Formula; Symmetry; Case; Method; Result
rutile titanium(IV) oxide; -; substitutional Al on the Ti site (Al(Ti)), +1.2% (001) epitaxial strain, dopant fraction 1/8; DFT-LDA; energy of substitution 2.70 eV
TiWC2(10-10) slab; R-3m, rhombohedral; 5.2 Å thin film; DFT-LDA; density of states within about 0.2 eV of the Fermi energy 0.472 states/eV per atom